When an indium dopant on an aluminum site (InAl) in corundum (Al2O3) (charge -1, spin 1/2, about C3 symmetry, nucleus: Al with 6 O at 1.82 to 1.99 Å, 3.74 Å from the atom with the most spin, mean of 3 alike) is calculated with r2SCAN on HSE06 geometries (remark: this charge is never the stable one; the isotropic part lacks core polarization), the a_iso(²⁷Al) is 6.70 MHz and the ²⁷Al anisotropic hyperfine constant b (A∥ = a + 2b) is 0.21 MHz.
When the hydrogen–vacancy complex (H_i–V_Al) in wurtzite AlN (P6_3mc) (charge -1, spin 1/2, about Cs symmetry, nucleus: Al with 4 N at 1.89 to 1.91 Å, 2.8 Å from the atom with the most spin) is calculated with HSE06 hybrid DFT (remark: the isotropic part lacks core polarization), the a_iso(²⁷Al) is 3.59 MHz and the ²⁷Al anisotropic hyperfine constant b (A∥ = a + 2b) is 0.36 MHz.